DFT results

Within BSE on r2SCAN, Mg2SnF6 (space group P-31m) is found to have a linear dichroism in F K-edge XAS of 0.28 Mb and an E_CBM − E_peak for the first F K-edge XANES peak (BSE) of 1.7 eV.
DyOF (space group R-3m) was studied in BSE on r2SCAN, where its linear dichroism in F K-edge XAS equals 1.00 Mb and its E_CBM − E_peak for the first F K-edge XANES peak (BSE) equals 0.7 eV.